First-principles data

[r2SCAN meta-GGA] TiIr2Ga in P4/mmm, No. 123, point defect Sn_Ga, 1 in 8: unit cell dimension a = 4.089 Å, unit cell dimension c = 3.484 Å, ⟨dNN⟩ (dopant site, 12-fold coordination) = 2.808 Å, relative change in volume per atom = 1.381 %
[r2SCAN meta-GGA] AlBAs2 in P-4m2, No. 115, point defect C_B, 1 in 8: unit cell dimension a = 3.674 Å, unit cell dimension c = 10.67 Å, ⟨dNN⟩ (dopant site, 4-fold coordination) = 2.139 Å, relative change in volume per atom = -0.216 %
[HSE06 hybrid DFT] BeZn2Te3 in P3m1, No. 156: unit cell dimension a = 4.223 Å, unit cell dimension c = 10.39 Å, calculated density = 5.409 g cm⁻³, average distance from each atom to its closest neighbor = 2.547 Å, shortest nearest-neighbor distance = 2.434 Å
[rVV10] Hg2Sb12Se7Te14 in R3, No. 146, far pair: unit cell dimension a = 11.32 Å, unit cell dimension c = 29.97 Å, closest separation of the Hg atom pair = 5.850 Å
[r2SCAN meta-GGA] Mg6IrZn in I4/mmm, No. 139, point defect Cd_Zn, 1 in 9: unit cell dimension a = 4.541 Å, unit cell dimension c = 14.60 Å, ⟨dNN⟩ (dopant site, 8-fold coordination) = 2.804 Å, relative change in volume per atom = 0.389 %
[r2SCAN meta-GGA] SnGe4SiN8 in F-43m, No. 216, point defect Ga_Ge, 25% Ga: unit cell dimension a = 8.323 Å, ⟨dNN⟩ (dopant site, 6-fold coordination) = 2.047 Å, relative change in volume per atom = 0.981 %
[r2SCAN meta-GGA] VCoNi2Si5 in Imm2, No. 44: unit cell dimension a = 3.788 Å, b = 3.796 Å, unit cell dimension c = 16.20 Å, calculated density = 5.241 g cm⁻³, average distance from each atom to its closest neighbor = 2.308 Å, shortest nearest-neighbor distance = 2.296 Å
[r2SCAN meta-GGA] TiCuAl4 in I4/mmm: unit cell dimension a = 6.359 Å, unit cell dimension c = 5.476 Å
[r2SCAN meta-GGA] ThCdNAs in R-3m, C substituting for N, 1 in 8: unit cell dimension a = 4.190 Å, unit cell dimension c = 33.34 Å, ⟨dNN⟩ (dopant site, 4-fold coordination) = 2.447 Å, relative change in volume per atom = 0.894 %
[r2SCAN meta-GGA] NbAu2 in P6/mmm, No. 191, point defect Bi_Nb, 1 in 9: unit cell dimension a = 4.700 Å, unit cell dimension c = 2.768 Å, ⟨dNN⟩ (dopant site, 14-fold coordination) = 3.055 Å, relative change in volume per atom = 2.594 %
[r2SCAN meta-GGA] Zr3AlC2 MAX phase, point defect Bi_Zr (6-fold site), 1 in 18: unit cell dimension a = 3.358 Å, unit cell dimension c = 20.04 Å, ⟨dNN⟩ (dopant site, 6-fold coordination) = 2.558 Å, relative change in volume per atom = 1.920 %
[r²SCAN+D3(BJ)] Sn2SSe3 in P1, No. 1, point defect P_Se (site 5 of 6), 1 in 12: unit cell dimension a = 3.810 Å, b = 6.591 Å, unit cell dimension c = 12.38 Å, ⟨dNN⟩ (dopant site, 3-fold coordination) = 2.593 Å, relative change in volume per atom = -3.135 %
[r2SCAN meta-GGA] Zr4FeAg in P4/mcc, No. 124: unit cell dimension a = 6.545 Å, unit cell dimension c = 5.637 Å, calculated density = 7.269 g cm⁻³, average distance from each atom to its closest neighbor = 2.687 Å, shortest nearest-neighbor distance = 2.660 Å
[DFT (PBEsol)] Co2Pd6Ni in Fmmm, No. 69: unit cell dimension a = 3.802 Å, b = 11.06 Å, unit cell dimension c = 11.42 Å, calculated density = 11.28 g cm⁻³, average distance from each atom to its closest neighbor = 2.557 Å, shortest nearest-neighbor distance = 2.550 Å
[DFT (PBEsol)] MgMnIn4S8 in R3m, No. 160 (remark: not the ground state): unit cell dimension a = 7.610 Å, unit cell dimension c = 18.37 Å
[r2SCAN meta-GGA] MnSbS2Cl in Pnma (remark: not the ground state): unit cell dimension a = 9.552 Å, b = 3.814 Å, unit cell dimension c = 12.35 Å, calculated density = 4.079 g cm⁻³, average distance from each atom to its closest neighbor = 2.500 Å, shortest nearest-neighbor distance = 2.475 Å